FeSi4As4 [P1, No. 1] by DFT (r2SCAN) → volume per atom 17.9 Å³ per atom
HfZrAg [I4mm] by PET-OMat-S (machine-learned potential) → volume per atom 21.1 Å³ per atom